Simulation summary

DFT (LDA) gives a sheet of TaWS2Se2 (space group Cm, #8) (thickness of 2 layers) (remark: doubtful) a work function φ of 6.00 eV.

hybrid DFT (HSE06) gives intermetallic WPd5Cu4 (110) (space group P4/mmm, #123) (3.9 Å thick film) a work function φ of 4.75 eV.